Simulation summary

compound & symmetry & case & method & remark & result \\
\hline
ordered Mg$_{0.75}$Cd$_{0.25}$Te & P$\bar{4}$3m & Zn$_{\mathrm{Mg}}$, an ordered alloy & DD-RSH-CAM & - & Zn–Te nearest-neighbour bond length for charge +2 2.58 Å; off-center displacement of Zn (charge state +2) 0.57 Å; Zn–Te nearest-neighbour bond length for charge 0 2.70 Å; off-center displacement of Zn (charge state 0) 0.00 Å \\
monoclinic ZrO$_{2}$ & P2$_{1}$/c & Ir$_{\mathrm{Zr}}$, charge +2, spin 3/2, about C1 symmetry, nucleus: O with 1 Ir at 1.87 Å and 2 Zr at 2.34 to 2.40 Å, 1.87 Å from the atom with the most spin & HSE06 hybrid DFT & - & isotropic ¹⁷O HFCC -11.1 MHz; uniaxial hyperfine constant b of the oxygen-17 nucleus (A∥ = a + 2b) 11.2 MHz; e²qQ/h for ¹⁷O -4.81 MHz; EFG asymmetry (V$_{xx}$ − V$_{yy}$)/V$_{zz}$ 0.35; local spin population from Voronoi analysis 0.400 electrons; N$_{s}$↑ − N$_{s}$↓ in the atom's PAW sphere 0.007 electrons \\
monoclinic HfO2 & P21/c & Lu on Hf's site next to Nb on Hf's site, charge 0 & r2SCAN meta-GGA & such values missed their lab check, which had only other elements & ΔE$_{B}$(Hf 4f) w.r.t. perfect bulk (initial-state approx., 1 atom, 3.1 Å from defect center) -0.11 eV \\
Si & - & nearest-neighbor Mn$_{\mathrm{i}}$–Au$_{\mathrm{Si}}$ pair, charge -1, spin 5/2, about C3v symmetry, nucleus: Si with 4 Si at 2.36 to 2.44 Å and 1 Mn at 2.73 Å, 2.73 Å from the atom with the most spin, mean of 3 alike & HSE06 hybrid DFT & sensitive to the k-mesh; the isotropic part lacks core polarization & ²⁹Si A-tensor principal component of least magnitude -1.75 MHz; ²⁹Si hyperfine parameter A$_{2}$ (principal values ordered by magnitude) -2.00 MHz; silicon-29 hyperfine interaction along the principal axis of strongest coupling -4.97 MHz \\
H-terminated Ge(111) (one H per surface Ge atom) & - & etch step (*Ge)SiF3 + H2O(g) → *GeH + SiF3(OH)(g) (H2O breaking the last Si-Ge back bond), 1.25 nm² cell & transition-state theory on HSE06-D3(BJ)//r²SCAN+rVV10 & r2SCAN+rVV10 missed its lab check on barriers & base-10 logarithm of the reaction rate in s⁻¹ per unoccupied site, starting from the gaseous reactant at 1 Torr and 25 °C -18.5; base-10 logarithm of the reaction rate in s⁻¹ per unoccupied site, starting from the gaseous reactant at 1 Torr and 250 °C -9.6; base-10 logarithm of the reaction rate in s⁻¹ per unoccupied site, starting from the gaseous reactant at 1 Torr and 600 °C -4.7; decadic logarithm of the barrier-crossing rate constant in s⁻¹ from the adsorbed state at 25 °C -11.1 \\
amorphous SiO$_{2}$ with 4.1 F/nm² & - & ligand transfer F* + AlCl2(CH3) → Cl* + AlFCl(CH3), which hands Cl to a top Si atom (originally bonded to 3 O and 1 F), 1.45 nm² cell & transition-state theory on RPBE//r²SCAN+rVV10 & r2SCAN+rVV10 missed its lab check on barriers; a higher saddle may lie on the way; one patch of a glass that a learned potential made; the surface is metastable, as it has a lower form & log10 of the rate per vacant site in s⁻¹ for barrier crossing from the gas phase, 1 Torr and 150 °C -11.7; log10 of the rate per vacant site in s⁻¹ for barrier crossing from the gas phase, 1 Torr and 250 °C -9.4; log10 of the rate per vacant site in s⁻¹ for barrier crossing from the gas phase, 1 Torr and 350 °C -7.9 \\
a-InGaZnO (In:Ga:Zn = 2:3:1) & - & Ga atom (bonded to 5 O; 3.79 Å from the defect) at an O vacancy holding two H (charge +2; as one H on metal and a hydroxyl; the missing O was bonded to 1 In and 2 Ga; nearest metals Ga at 1.8 Å, In at 2.2 Å, Ga at 2.5 Å, Ga at 3.4 Å and Ga at 3.8 Å) & LAK on r²SCAN geometries & such values missed their lab check; a learned potential made the glass & ⁷¹Ga C_Q 17.6 MHz \\
reaction AlH(N(CH3)2)2* → AlH(N(CH3)2)* + N(CH3)2* on Al-terminated NiAl(100) & - & - & harmonic transition-state theory on rev-vdW-DF2 & this method missed its lab check on barriers & log10(k$_{f}$/s⁻¹) at 200 °C 4.8; log10(k$_{f}$/s⁻¹) at 300 °C 6.4; log10(k$_{f}$/s⁻¹) at 400 °C 7.5; log10 of the reverse rate coefficient in s⁻¹ per surface site at 300 °C, for unit coverages of the reacting species 6.5; reactive sticking coefficient at 300 °C (log10) 0.0 \\
gas-phase dissociative electron attachment e⁻ + Nb(iPr)Cl4 → Nb(iPr)Cl3⁻ + Cl & - & - & PBE0-D3(BJ)//ωB97X-D3(BJ) & not checked against measurements & thermodynamic energy threshold E$_{thr}$ at 0 K 1.15 eV \\
the gas-phase protolysis Ru(MeCp)2 + HCl → Ru(MeCp)Cl + MeCpH & - & MeCpH: 1-methylcyclopentadiene & transition-state theory with Eckart tunneling on ωB97M-V//ωB97X-D3(BJ) & this method missed its lab check on rates & log10 of the high-pressure-limit rate constant (cm³ molecule⁻¹ s⁻¹) at 100 °C -33.3; log10 of the high-pressure-limit rate constant (cm³ molecule⁻¹ s⁻¹) at 200 °C -28.8; log10 of the high-pressure-limit rate constant (cm³ molecule⁻¹ s⁻¹) at 300 °C -26.0; log10 of the high-pressure-limit rate constant (cm³ molecule⁻¹ s⁻¹) at 400 °C -24.1 \\
HfZrO4 & Pc & Sb on Hf's site, net spin 0 μB at charge +1 and 1 μB at charge 0 & r2SCAN meta-GGA & one charge is never the lowest (negative U); from an extrapolated curve; such barriers missed their lab check, and real ones can be far lower & classical activation energy for electron capture at charge +1, from the CC diagram 0.04 eV \\
4H-SiC & P63mc & Pd on Si's site, 4H polytype, charge 0, spin 1, on the hexagonal site of Si, about Cs symmetry, nucleus: C with 3 Si at 1.85 Å and 1 Pd at 2.08 Å, 2.08 Å from the atom with the most spin & HSE06 hybrid DFT & the ground state is unsure & ¹³C isotropic hyperfine parameter a$_{iso}$ 24.6 MHz; ¹³C anisotropic hyperfine parameter b (A∥ = a + 2b) 14.8 MHz; local spin population from Voronoi analysis 0.336 electrons; N$_{s}$↑ − N$_{s}$↓ in the atom's PAW sphere 0.012 electrons; net p-electron spin within the atom's projector augmented-wave sphere 0.174 electrons \\
wurtzite GaN & P63mc & Mn on Ga's site next to interstitial F, charge +1, spin 1, about Cs symmetry, nucleus: Mn with 1 F at 1.85 Å and 4 N at 1.87 to 1.91 Å, part of the defect and with the most spin & DD-PBE0 on HSE06 geometries & may be spin-contaminated & local spin population from Voronoi analysis 2.533 electrons \\
solid Ga(C8H14NO)(NMe2)2 (C8H14NO has SMILES CC([O-])=CC(C)=NC(C)C) & - & molecular crystal, space group P21/c, 4 formula units per primitive cell & r²SCAN-D4//rev-vdW-DF2 & the same calculation in rev-vdW-DF2 missed its lab check on differences between like compounds & molar enthalpy of sublimation at T = 298 K 109.5 kJ/mol \\
vapor-phase ligand metathesis of TaH$_{2}$I$_{3}$ with AlH$_{3}$ giving TaH$_{3}$I$_{2}$ and AlH$_{2}$I & - & - & ωB97M-V//ωB97X-D3(BJ) & not checked against measurements & H(products) − H(reactants) at 298 K -6.9 kJ/mol; Gibbs free energy change for the reaction at 100 °C and 1 bar -20.7 kJ/mol; Gibbs free energy change for the reaction at 200 °C and 1 bar -25.0 kJ/mol; Gibbs free energy change for the reaction at 300 °C and 1 bar -29.5 kJ/mol; Gibbs free energy change for the reaction at 400 °C and 1 bar -34.0 kJ/mol \\
zb-AlN:Li,Hf with Li on 12.5% and Hf on 25% of cation sites & - & stress-free, one quasi-random Al30Hf12Li6N48 cell & r2SCAN meta-GGA & not checked against measurements & lattice parameter a 4.543 Å \\
amorphous In-Ga-Zn oxide (In:Ga:Zn = 2:1:3) & - & O atom (neighbours Ga at 1.88 Å (which has 4 O), In at 2.18 Å (5 O), In at 2.25 Å (4 O), In at 2.34 Å (5 O); 2.6 Å from the defect) at an O vacancy (charge 0; the missing O was bonded to 3 In; nearest metals In at 1.9 Å, In at 2.0 Å, In at 2.6 Å, Ga at 2.7 Å and Ga at 3.2 Å) & r²SCAN with half a core hole & such values missed their lab check; a learned potential made the glass & oxygen K-edge absorption threshold shift ΔE relative to the same atom in the absence of the defect -0.37 eV; shift in the center of gravity of the O K-edge absorption relative to the same atom without the defect -0.29 eV \\
the reaction CH2C(O)CHC(O)O* → CHC(O)CHC(O)O* + H* on Pt(111) & - & - & optB88-vdW//rev-vdW-DF2 & the same calculation in rev-vdW-DF2 missed its lab check & E$_{a}$ from the adsorbed reactant 1.10 eV \\
hydrogen interstitial (H_i) in a-In-Ga-Zn-O with In:Ga:Zn = 4:1:1 & - & mean over samples & r²SCAN + transition-state theory & a learned potential made the glass; the activation energy is too high, to judge by measurements & log10 of the defect diffusion coefficient in cm²/s for charge state +1 at 100 °C -17.8; log10 of the defect diffusion coefficient in cm²/s for charge state +1 at 200 °C -14.4; log10 of the defect diffusion coefficient in cm²/s for charge state +1 at 300 °C -12.2; log10 of the defect diffusion coefficient in cm²/s for charge state +1 at 400 °C -10.6 \\
Mo in place of one Ti atom 0.4 Å below the Si/Ti-terminated TiSi(210) surface & - & axes b < c < a & rev-vdW-DF2 & this method missed its lab check on pure metals & energy to replace one titanium atom with molybdenum using the elemental solids as reservoirs 0.74 eV; segregation energy ΔE$_{seg}$ referenced to a like site 5.1 Å beneath the surface (negative values favour this site) -0.20 eV \\
C_O with added F near the a-SiO$_{2}$/a-InGaZnO$_{4}$ interface & - & 4.0 Å into the amorphous InGaZnO4 from interface 1 & HSE06 hybrid DFT & one site in one model & net spin moment, q = +5 0.00 Bohr magnetons \\
aqueous oxidation of the Si-Sb bond of Si(OH)3-SbH2 (a cluster model of antimony-doped silicon) by H2O2 & - & 3 further explicit waters, etchant at 1 mol/L, multistep oxidation & r²SCAN-D4/SMD//B3LYP-D4 & this method missed its lab check & free energy of activation ΔG$_{act}$ (25 °C, max. rise from reactants or any prior minimum) 53.6 kJ/mol; per-bond log10 TST rate (rate in s⁻¹) for 1 M etchant at T = 25 °C 3.4 \\
amorphous Al$_{2}$O$_{3}$ surface model (OH coverage = 7.2 nm⁻²) & - & band of the Al-O stretch of OH bonded to Al (mixed with the motion of the slab's own bonds; the higher in wavenumber of 2 such; one mode per cell) at the reacting site before the step O-H* + HfCl4 → O-HfCl3* + HCl, 1.1 nm² cell & rev-vdW-DF2 & one small patch, and a learned potential made the glass; other bonds also changed, which the equation doesn't show & average length of the stretching bonds 1.730 Å \\
non-crystalline HfF$_{4}$ & - & reaction Hf* + 4 F* + 3 CH3OH(g) → Hf vacancy + HfF(OCH3)3(g) + 3 HF(g) at a top Hf atom (originally bonded to 6 F), 1.39 nm² cell & RPBE//r²SCAN+rVV10 & r2SCAN+rVV10 missed its lab check on which materials etch; one site of one small amorphous model & total reaction energy per atom removed 2.19 eV \\